{"compound": "SrRhRuO6", "space_group": "P312", "method": "PBEsol+U", "maximum thickness-shear electromechanical coupling coefficient k² [%]": 0.9, "largest effective transverse piezoelectric coefficient of a clamped film [C/m2]": 0.56, "highest figure of merit for piezoelectric energy harvesting [GPa]": 1.0}
{"compound": "Ca4Sb2Te", "space_group": "I-42d", "method": "r2SCAN+rVV10 and r2SCAN", "maximum thickness-shear electromechanical coupling coefficient k² [%]": 1.2, "largest effective transverse piezoelectric coefficient of a clamped film [C/m2]": 0.27, "highest figure of merit for piezoelectric energy harvesting [GPa]": 0.49}
{"compound": "Ba2CdAs2", "space_group": "Cmc21", "method": "r2SCAN+rVV10 and r2SCAN", "maximum thickness-shear electromechanical coupling coefficient k² [%]": 7.8, "largest effective transverse piezoelectric coefficient of a clamped film [C/m2]": 0.70, "highest figure of merit for piezoelectric energy harvesting [GPa]": 3.2}
{"compound": "Be3Mn4Ge3O12Se", "space_group": "P-43n", "method": "r2SCAN+U and HSE06", "maximum thickness-shear electromechanical coupling coefficient k² [%]": 0.5, "largest effective transverse piezoelectric coefficient of a clamped film [C/m2]": 0.14, "highest figure of merit for piezoelectric energy harvesting [GPa]": 0.32}
{"compound": "gallosilicate sodalite Na4Ga3Si3O12Cl", "method": "r2SCAN", "maximum thickness-shear electromechanical coupling coefficient k² [%]": 2.7, "largest effective transverse piezoelectric coefficient of a clamped film [C/m2]": 0.21, "highest figure of merit for piezoelectric energy harvesting [GPa]": 0.95}
{"compound": "chalcopyrite CuAlS2", "space_group": "I-42d", "method": "r2SCAN", "maximum thickness-shear electromechanical coupling coefficient k² [%]": 0.5, "largest effective transverse piezoelectric coefficient of a clamped film [C/m2]": 0.14, "highest figure of merit for piezoelectric energy harvesting [GPa]": 0.3}
{"compound": "VCoGe", "space_group": "F-43m", "method": "r2SCAN", "maximum thickness-shear electromechanical coupling coefficient k² [%]": 7.0, "largest effective transverse piezoelectric coefficient of a clamped film [C/m2]": 1.85, "highest figure of merit for piezoelectric energy harvesting [GPa]": 9.3}
{"compound": "Zn3BeTe4", "space_group": "P-43m", "method": "r2SCAN+rVV10 and r2SCAN", "maximum thickness-shear electromechanical coupling coefficient k² [%]": 0.2, "largest effective transverse piezoelectric coefficient of a clamped film [C/m2]": 0.08, "highest figure of merit for piezoelectric energy harvesting [GPa]": 0.1}
{"compound": "SrCaB5O9Cl·H2O", "space_group": "P1", "method": "r2SCAN", "maximum thickness-shear electromechanical coupling coefficient k² [%]": 11.9, "largest effective transverse piezoelectric coefficient of a clamped film [C/m2]": 1.90, "highest figure of merit for piezoelectric energy harvesting [GPa]": 24.2}
{"compound": "SrCa2(TeO3)3", "space_group": "P21", "method": "r2SCAN", "maximum thickness-shear electromechanical coupling coefficient k² [%]": 2.3, "largest effective transverse piezoelectric coefficient of a clamped film [C/m2]": 0.26, "highest figure of merit for piezoelectric energy harvesting [GPa]": 0.84}
{"compound": "Nd3NiAlS7", "space_group": "P63", "method": "r2SCAN and HSE06", "maximum thickness-shear electromechanical coupling coefficient k² [%]": 7.8, "largest effective transverse piezoelectric coefficient of a clamped film [C/m2]": 0.72, "highest figure of merit for piezoelectric energy harvesting [GPa]": 3.6}
{"compound": "Cu2InAlSe4", "space_group": "I-42m", "method": "r2SCAN", "maximum thickness-shear electromechanical coupling coefficient k² [%]": 0.5, "largest effective transverse piezoelectric coefficient of a clamped film [C/m2]": 0.13, "highest figure of merit for piezoelectric energy harvesting [GPa]": 0.17}